Compound  Symmetry  System  Method  Remark  Result
clean (0001) surface of ruthenium  -  surface Ru atom (bonded to 9 Ru, and to N of the adsorbate; level with the adsorbate-free surface's top heavy atom; one of 2 alike) beside the adsorbed product of the step Ta(NMe2)5 → Ta(NMe2)4* + NMe2*, coverage 0.99 per nm²  r2SCAN ΔSCF on r2SCAN+rVV10 geometries  its lab check passed, but had no case like this; the product may have lower forms  Ru 3d5/2 core-level binding energy (CLBE, Fermi-level reference, aligned to one measured peak) 279.81 eV; Ru 3d5/2 BE shift from the substrate signal -0.18 eV; Ru 3d5/2 XPS shift due to initial-state effects, measured from the substrate's own peak -0.14 eV; final-state contribution to the Ru 3d5/2 core-level shift relative to the substrate peak -0.04 eV
the gas-phase reaction FeCl2 → FeCl + Cl  -  -  r2SCAN-D4//PBE0-D3(BJ)  a ground state's spin is unsure  bond dissociation energy at 298 K (as an enthalpy) 471.4 kJ mol⁻¹
gaseous hmds  -  name: bis(trimethylsilyl)aminyl radical  ωB97X-D3(BJ)  -  C–H bond length 1.102 Å; shortest Si–C bond length 1.868 Å; largest silicon–carbon bond length 1.876 Å; Si–N bond length 1.735 Å
H interstitial at the SiO2/Si0.5Ge0.5(001) interface (Si0.5Ge0.5 strained to Si)  -  5.6 Å into the amorphous SiO2 from interface 1, bonded to 1 O at charge +1, bonded to 1 Si at charge -1  r²SCAN  one site in one model; its depth differs with its charge; the same calculation in HSE06 missed its lab check  (+1/-1) charge transition level above the VBM of Si0.5Ge0.5 0.13 eV
(0001) surface of β-Si3N4 bearing 6.0 NH2 and 6.0 NH per square nanometer  -  band of the symmetric C-H stretch of CH3 bonded to Si (one mode per cell) at the reacting site after the step N-H* + SiMe2(NMe2)2 → N-SiMe(NMe2)2* + CH4, 1.5 nm² cell  r2SCAN+rVV10  the product may have lower forms  mean bond length ⟨r⟩ of the stretching bonds 1.095 Å; Cartesian harmonic force constant k coupling the two atoms along their bond 29.9 eV/Å²
wurtzite AlN  No. 186  phosphorus-for-aluminum substitution (P_Al), charge +1, spin 1/2, about Cs symmetry, nucleus: Al with 4 N at 1.87 to 1.98 Å, 2.86 Å from the atom with the most spin, mean of 2 alike  PBEsol on HSE06 geometries  this charge is never the stable one  aluminum-27 nuclear quadrupole coupling eQV_zz/h 4.92 MHz; spin-up minus spin-down electron count in the atom's Voronoi cell 0.046 electrons
gas-phase dissociative ionization e⁻ + IrH(chd) → Ir(chd) + H⁺ + 2 e⁻  -  chd: 1,3-cyclohexadiene  r2SCAN-D4//ωB97X-D3(BJ)  not checked against measurements  reaction threshold energy from thermochemistry at 0 K 17.33 eV
gaseous CF3C(OH)CHC(O)CH2  -  -  ωB97M-V//ωB97X-D3(BJ)  not checked against measurements  adiabatic electron affinity including structural rearrangement of the anion 2.96 eV
the gas-phase reaction Mg(acac)2(NCMe) → Mg(acac)2 + MeCN  -  NCMe: acetonitrile, acac: acetylacetonato  PBE0-D3(BJ)  -  Mg-N bond length to the leaving ligand in the reactant 2.198 Å; total Mayer-Wiberg bond order to the leaving ligand 0.13; relaxed force constant of the cleaved bond, before cleavage 54 N/m; Σq_Bader over the atoms of the leaving ligand, reactant state 0.02 e; electronic dissociation energy with fragments kept at their geometries in the reactant 70 kJ mol⁻¹
F adatom on Ir(111)  -  -  detailed balance with unit sticking on r2SCAN+rVV10//rev-vdW-DF2  the same calculation in rev-vdW-DF2 missed its lab check on binding energies  log10 of the desorption rate constant in s⁻¹ at 200 °C -22.6; log10 of the desorption rate constant in s⁻¹ at 300 °C -16.2; log10 of the desorption rate constant in s⁻¹ at 400 °C -11.7
ring scission of cyclo[CCCHCHCH]* giving the open chain CCHCHCHC* on Si-terminated Mo3Si(110)  -  -  rev-vdW-DF2  this method missed its lab check  ETS − EIS, with the adsorbed reactant as initial state 1.06 eV
oxygen interstitial defect in a-In-Ga-O, In/Ga = 1/2  -  at a site where it rests at charge 0 as a peroxide ion, with O bonded to Ga at 1.90 Å, Ga at 1.97 Å, and O bonded to In at 2.15 Å, In at 2.26 Å, Fermi level at the conduction band minimum, against ½O2  HISS  a learned potential made the glass; not checked against measurements, and a related check on crystals missed; one site in one model  ΔEf (charge 0) 0.99 eV; ΔEf (charge -2) -2.20 eV